{"formula": "BaNi3Ga2", "sg": "P-1, #2", "case": "(001) surface, 13.9 Å slab", "xc": "PBEsol", "WF [eV]": 3.18}
{"formula": "VAu3", "sg": "P4/nmm", "case": "(100) surface, 6.2 Å film", "xc": "LDA", "WF [eV]": 4.91}
{"formula": "Cs2NpBr6", "sg": "Fm-3m", "case": "(111) surface, 19.0 Å film", "xc": "PBEsol+U+D3(BJ)", "remark": "doubtful", "WF [eV]": 5.85}
{"formula": "ZrNbMn2", "sg": "P4/mmm, #123", "case": "(110) surface, 8.7 Å slab", "xc": "LDA", "WF [eV]": 4.00}
{"formula": "Au3Cu2", "case": "(001) film, thickness ≈ 13 Å, indexed as {111} in the underlying tetragonal cell, Ag substituted for the outermost Au", "xc": "HISS+SOC", "WF [eV]": 4.06}
{"formula": "CrAs2", "sg": "Cmc2_1, #36", "case": "(110) surface, 8.8 Å slab", "xc": "r2SCAN", "remark": "doubtful", "WF [eV]": 4.22}
{"formula": "La3Pt3P2", "case": "(001) film, ca. 8 Å thick, in the ordered crystal's own setting, outermost Pt sites occupied by Au", "xc": "HSE06", "WF [eV]": 3.79}
{"formula": "EuAuAs", "sg": "P63/mmc", "case": "(11-20) surface, 6.6 Å film", "xc": "r2SCAN", "WF [eV]": 3.82}
{"formula": "Hf2N", "sg": "P-3m1", "case": "(10-10) surface, 13.9 Å film", "xc": "PBEsol", "WF [eV]": 3.50}
{"formula": "Y3PtAu2In3", "sg": "P-62m, #189", "case": "(10-10) surface, 13.3 Å slab", "xc": "PBEsol", "WF [eV]": 3.59}
{"formula": "Y4SeS2", "sg": "R-3m, #166", "case": "(11-20) surface, 7.7 Å slab", "xc": "r2SCAN", "WF [eV]": 2.78}
{"formula": "Ru2CoNiGe4", "sg": "Cm, #8", "case": "(010) surface, 9.3 Å slab", "xc": "HSEsol", "WF [eV]": 4.90}